Computed values

| compound | symmetry | method | V/N [A^3/atom] |
|---|---|---|---|
| Cs₄Zn₄As₃P | Imm2 | PBEsol | 29.2 |